Q: What does r2SCAN ΔSCF on r2SCAN+rVV10 geometries give for a C atom (bonded to H, O and 2 C; one of 4 alike) of intact adsorbed Ti(OiPr)4 on bare (0001) surface of α-Al2O3 (areal coverage of 0.73 per square nanometer) (remark: not checked against measurements)?
A: The core-level C 1s binding-energy shift (relative to C bonded to H, O and 2 C in gaseous Ti(OiPr)4) is -0.24 eV.

Q: What does r2SCAN ΔSCF on r2SCAN+rVV10 geometries give for a C atom (bonded to 3 H and C; C-C 1.53 Å) of intact adsorbed GaEt3 on adsorbate-free β-Si3N4(0001) (areal coverage of 0.67 per square nanometer) (remark: not checked against measurements; the surface is metastable, as it has a lower form; partly dissociated, with a bond stretched by over 18%; at best metastable, as a reacted form is lower)?
A: The ΔEB(C 1s) relative to C bound to 3 H and C in the free Ga(C2H5)3 molecule is 0.39 eV, the initial-state part of the C 1s shift (relative to C bonded to 3 H and C in gaseous GaEt3) is 1.45 eV and the final-state contribution to the C 1s core-level binding-energy shift relative to C bonded to 3 H and C in gas-phase GaEt3 is -1.06 eV.

Q: What does RPBE ΔSCF on r2SCAN+rVV10 geometries give for a C atom (bonded to 3 F and C; one of 2 alike) of intact adsorbed hexafluoroacetylacetone (enol) on clean Cu(100) surface (areal coverage of 0.99 per square nanometer) (remark: not checked against measurements)?
A: The core-level C 1s binding-energy shift (relative to C bonded to 3 F and C in gaseous Hhfac, a mean over 2 such atoms, after adding the adsorbate-free surface's work function) is -2.96 eV.

Q: What does PBEsol ΔSCF on HSE06 geometries give for a C atom (bonded to 3 Si at 1.79 to 1.80 Å; 2.4 Å from the defect's centre; 1.0 Å into the 4H-SiC from the interface at the Si face (0001) of 4H-SiC) at a Si vacancy with added 2 H (charge -1; spin moment 1 μB; 3.4 Å into the 4H-SiC from the interface at the Si face (0001) of 4H-SiC) in a stack of SiO2 on polar 4H-SiC surfaces (remark: atoms' shifts narrowly missed their lab check; one small model of the interface; the mean of any spin-split line)?
A: The C 1s binding energy shift with respect to the average in the interior of defect-free 4H-SiC is -1.74 eV.

Task: estimate the PBEsol ΔSCF on r2SCAN+rVV10 geometries result for a C atom (bonded to H, 2 C and Ru; one of 5 alike) of intact adsorbed RuCpEt(CO)2 on bare W(110) (coverage 0.88 per nm²) (remark: not checked against measurements; a charge-transfer final state, so the main line may lie higher).
Answer: core-level C 1s binding-energy shift (relative to C bonded to H, 2 C and Ru in gaseous RuCpEt(CO)2, after adding the adsorbate-free surface's work function) -0.95 eV

Q: What does r2SCAN ΔSCF on r2SCAN+rVV10 geometries give for a C atom (bonded to 3 H and N; one of 6 alike) of intact adsorbed Al(NMe2)3 on (0001) surface of ruthenium with every fcc hollow occupied by one hydrogen atom (areal coverage of 0.99 per square nanometer) (remark: not checked against measurements; a bond of the surface opens)?
A: The core-level C 1s binding-energy shift (relative to C bonded to 3 H and N in gaseous Al(NMe2)3, after adding the adsorbate-free surface's work function) is -1.12 eV, the initial-state part of the C 1s shift (relative to C bonded to 3 H and N in gaseous Al(NMe2)3, after adding the adsorbate-free surface's work function) is 1.02 eV and the final-state (screening) part of the C 1s shift (relative to C bonded to 3 H and N in gaseous Al(NMe2)3, after adding the adsorbate-free surface's work function) is -2.14 eV.

Task: estimate the r2SCAN ΔSCF on r2SCAN+rVV10 geometries result for a C atom (bonded to 3 H and C; one of 4 alike) of intact adsorbed SiH3(NiPr2) on a-HfO2 with OH coverage of 6.7 nm⁻² (areal coverage of 0.84 per square nanometer) (remark: not checked against measurements; one small patch, and a learned potential made the glass).
Answer: C 1s core-level shift (CLS) from the line of C with bonds to 3 H and to C in gas-phase SiH3(NiPr2) -0.48 eV and C 1s chemical shift in the initial-state approximation, referenced to carbon bonded to 3 H and one C in the free SiH3(NiPr2) molecule 0.26 eV

Task: estimate the HSE06 ΔSCF on r2SCAN+rVV10 geometries result for a C atom (in C5H2F6O2; bonded to O and 2 C, and to Si of the surface) of reacted hexafluoroacetylacetone (enol) (inserted into a surface Si-Si bond) on (2×1)-reconstructed Si(100) surface with each dimer atom capped by one F (areal coverage of 0.85 per square nanometer) (remark: not checked against measurements; other products may be lower).
Answer: C 1s core-level shift vs. gas-phase hexafluoroacetylacetone (reference C bonded to O and 2 C, 1.31, 1.36 and 1.52 Å from its non-H neighbours) -1.49 eV

Task: estimate the r2SCAN ΔSCF on r2SCAN+rVV10 geometries result for a C atom (bonded to 3 H and Si; one of 3 alike) of intact adsorbed SiMe3(NMe2) on pristine (101) facet of anatase TiO2 (areal coverage of 0.86 per square nanometer) (remark: not checked against measurements).
Answer: XPS chemical shift of C 1s with respect to C bonded to 3 H and one Si in gaseous (dimethylamino)trimethylsilane 0.15 eV, C 1s BE shift (initial-state only, vs. C bound to 3 H and Si in TMSDMA gas) 1.09 eV and C 1s binding energy shift due to final-state screening (reference: carbon attached to 3 H and one Si in an isolated SiMe3(NMe2) molecule) -0.94 eV

Q: What does PBEsol ΔSCF on r2SCAN+rVV10 geometries give for a C atom (in C4H12HfN2; bonded to 3 H and N; C-N 1.46 Å; one of 3 alike) of the adsorbed product of the step Hf(NMe2)3* → Hf(NMe2)2* + NMe2* (earlier: Hf(NMe2)4 dissociates at its bond to NMe2) on clean (100)-oriented TiN surface (areal coverage of 0.86 per square nanometer) (remark: not checked against measurements; the program warned about the relaxation's electronic state; the product may have lower forms)?
A: The core-level C 1s binding-energy shift (relative to C bonded to 3 H and N in gaseous Hf(NMe2)4, a mean over 8 such atoms, after adding the adsorbate-free surface's work function) is -1.75 eV.

Task: estimate the r2SCAN ΔSCF on r2SCAN+rVV10 geometries result for a C atom (bonded to 3 F and C) of intact adsorbed CF3COOH on distorted cubic TaN(100) without adsorbates (areal coverage of 0.65 per square nanometer) (remark: not checked against measurements; the thin slab distorts; the surface is metastable, as it has a lower form; the slab is probably too thin, so it may be 0.4 eV off).
Answer: work-function-corrected C 1s BE shift (adsorbate-free surface Φ added) relative to C bonded to 3 F and C in gas-phase CF3COOH -3.85 eV, C 1s core-level shift in the initial-state approximation (referenced to C bonded to 3 F and C in gas-phase CF3COOH, with the pre-adsorption work function added) -1.59 eV and screening contribution to the C 1s binding energy shift with respect to C bound to 3 F and C in gaseous CF3COOH (adsorbate-free surface work function added) -2.26 eV

Task: estimate the RPBE ΔSCF on r2SCAN+rVV10 geometries result for a C atom (bonded to 2 H, N and C; one of 4 alike) of intact adsorbed Zr(NEtMe)4 on clean Mo(110) surface (areal coverage of 0.65 per square nanometer) (remark: not checked against measurements).
Answer: core-level C 1s binding-energy shift (relative to C bonded to 2 H, N and C in gaseous Zr(NEtMe)4, after adding the adsorbate-free surface's work function) -0.69 eV

Task: estimate the HSE06 ΔSCF on r2SCAN+rVV10 geometries result for a C atom (in C8H24GeO2SbSi2; bonded to 3 H and Si; one of 6 alike) of the adsorbed product of the step O-Ge(OMe)3* + Sb(SiMe3)3 → O-Ge(OMe)2(Sb(SiMe3)2)* + SiMe3(OMe) (earlier: Ge(OMe)4 binds at O-H and loses OMe as MeOH) on α-cristobalite SiO2(101) with 4.9 Q³ silanols/nm² (areal coverage of 0.61 per square nanometer) (remark: not checked against measurements; the product may have lower forms; less sure, as electrons probably drifted into a level that the hole pulls down).
Answer: core-level C 1s binding-energy shift (relative to C bonded to 3 H and Si in gaseous Sb(SiMe3)3) 0.17 eV

Q: What does r2SCAN ΔSCF on r2SCAN+rVV10 geometries give for a C atom (in C8H24N4Ta; bonded to 3 H and N; one of 7 alike) of reacted Ta(NMe2)5 (split into C8H24N4Ta (on Si and Ti) and C2H6N (on Ti)) on bare C54-phase TiSi2(001) (areal coverage of 0.64 per square nanometer) (remark: not checked against measurements; the thin slab distorts; the surface is metastable, as it has a lower form; other products may be lower)?
A: The C 1s binding energy plus the adsorbate-free surface's work function, minus the 1s binding energy of C bonded to 3 H and N in gas-phase Ta(NMe2)5 is -1.33 eV and the initial-state part of the C 1s shift (relative to C bonded to 3 H and N in gaseous Ta(NMe2)5, after adding the adsorbate-free surface's work function) is 0.58 eV.

Q: What does r2SCAN ΔSCF on r2SCAN+rVV10 geometries give for a C atom (bonded to 3 H and C; one of 3 alike) of intact adsorbed dicobalt hexacarbonyl tert-butylacetylene on clean Ge(100)-p(2×2) surface with asymmetric dimers (areal coverage of 0.78 per square nanometer) (remark: not checked against measurements; partly dissociated, with a bond stretched by over 18%)?
A: The core-level C 1s binding-energy shift (relative to C bonded to 3 H and C in gaseous CCTBA) is -1.64 eV, the initial-state part of the C 1s shift (relative to C bonded to 3 H and C in gaseous CCTBA) is -0.09 eV and the final-state (screening) part of the C 1s shift (relative to C bonded to 3 H and C in gaseous CCTBA) is -1.55 eV.

Q: What does PBEsol ΔSCF on r2SCAN+rVV10 geometries give for a C atom (bonded to 3 C) of intact adsorbed benzaldehyde on hydroxylated monoclinic ZrO2(-111), with 4.5 bridging OH per nm² (coverage 0.75 per nm²) (remark: not checked against measurements; a bond of the surface opens)?
A: The core-level C 1s binding-energy shift (relative to C bonded to 3 C in gaseous benzaldehyde) is -1.28 eV.

Task: estimate the r2SCAN ΔSCF on r2SCAN+rVV10 geometries result for a C atom (in C8H25N4Zr; bonded to 3 H and N; one of 8 alike) of reacted Zr(NMe2)4 (turned into C8H25N4Zr (with H from the slab, on Ga and O)) on a-InGaZnO4 with OH coverage of 6.9 nm⁻² (areal coverage of 0.86 per square nanometer) (remark: not checked against measurements; one small patch, and a learned potential made the glass; the surface is metastable, as it has a lower form; other products may be lower).
Answer: ΔEB C 1s relative to Zr(NMe2)4 in the gas phase, C with 3 H and N neighbours, averaged over 8 atoms -0.52 eV, initial-state part of the C 1s shift (relative to C bonded to 3 H and N in gaseous Zr(NMe2)4, a mean over 8 such atoms) 0.47 eV and C 1s CLS, final-state part, vs. C bonded to 3 H and N in Zr(NMe2)4(g), 8-atom average of such atoms -0.99 eV

Task: estimate the PBEsol ΔSCF on r2SCAN+rVV10 geometries result for a C atom (in C2H5; bonded to 2 H and C, and to Ga of the surface) of reacted ZnEt2 (split into C2H5Zn (on Ga and O) and C2H5 (on Ga)) on adsorbate-free β-Ga2O3(010) (areal coverage of 0.73 per square nanometer) (remark: not checked against measurements; the surface is metastable, as it has a lower form; other products may be lower).
Answer: C 1s core-level shift vs. C bonded to 2 H, C and Zn in gas-phase ZnEt2 -0.05 eV

Task: estimate the RPBE ΔSCF on r2SCAN+rVV10 geometries result for a C atom (bonded to H, 2 C and Co, and to Rh of the surface) of intact adsorbed CoCp2 on clean Rh(111) surface (areal coverage of 1.01 per square nanometer) (remark: not checked against measurements; partly dissociated, with a bond stretched by over 18%; includes a rearrangement of the slab).
Answer: C 1s BE shift from C with 4 bonded H neighbors in CH4 vapor (WF of the adsorbate-free surface added) -1.49 eV

Q: What does HSE06 ΔSCF on r2SCAN+rVV10 geometries give for a C atom (bonded to H and 2 C; one of 3 alike) of intact adsorbed pyridine on bare Si0.5Ge0.5(100), with buckled dimers (p(2×2)) (coverage 0.82 per nm²) (remark: not checked against measurements; one random arrangement of the alloy; less sure, as electrons probably drifted into a level that the hole pulls down)?
A: The core-level C 1s binding-energy shift relative to C bonded to H and 2 C in gaseous pyridine, a mean over 3 such atoms is -0.27 eV.

Task: estimate the r2SCAN ΔSCF on r2SCAN+rVV10 geometries result for a C atom (in C4H10NSi; bonded to 2 H and Si, and to 3 Ti of the surface) of reacted SiMe2(NMe2)2 (split into C4H10NSi (on Ti), 2 × H (on Ti) and C2H6N (on Ti)) on clean Ti(0001) surface (areal coverage of 0.84 per square nanometer) (remark: not checked against measurements; other products may be lower).
Answer: work-function-corrected C 1s BE shift (adsorbate-free surface Φ added) relative to C bonded to 3 H and Si in gas-phase Me2Si(NMe2)2 -1.33 eV, initial-state part of the C 1s shift (relative to C bonded to 3 H and Si in gaseous SiMe2(NMe2)2, after adding the adsorbate-free surface's work function) 1.99 eV and final-state (screening) part of the C 1s shift (relative to C bonded to 3 H and Si in gaseous SiMe2(NMe2)2, after adding the adsorbate-free surface's work function) -3.32 eV